a single Mo adatom on Ru(0001) with Pt in a quarter of its top layer | r2SCAN+rVV10 (remark: not checked against measurements; the program warned about an electronic state; the added element's arrangement is assumed) | hopping diffusion barrier E$_{hop}$ along the lowest-barrier direction: 1.183 eV
a single Mo adatom on Cu(100) with Au in a quarter of its top layer | r2SCAN+rVV10 (remark: not checked against measurements; the adatom is metastable, as it's lower once it enters or rearranges the surface; the added element's arrangement is assumed) | hopping diffusion barrier E$_{hop}$ along the lowest-barrier direction: 0.413 eV | surface exchange barrier: 0.627 eV